When the (100) surface of CsBi2F7 in Cmmm (14.5 Å film) is calculated with HISS, the calculated smallest direct gap is 5.379 eV.